DFT results

| Formula | Symmetry | Case | Functional | Remark | Result |
|---|---|---|---|---|---|
| YAl2 | Fd-3m | - | PBE | doubtful | density of states within about 0.4 eV of the Fermi level 0.501 states/eV per atom |
| Al3GaSe4 | - | sheet | PBE+D3(BJ) | doubtful | ionization energy 5.67 eV |
| monoclinic HfMn₃Fe₃SiGe₅ | P2, monoclinic | - | PBEsol | - | mean distance from Ge to its 6 nearest neighbours 2.478 Å; mean distance from Si to its 6 nearest neighbours 2.567 Å |
| tetragonal platinum dialuminide | I4/mmm, tetragonal | Pd_Pt defect, doped at 1 in 8, biaxially strained by +1% in the (001) plane | PBEsol | - | substitution energy 0.80 eV |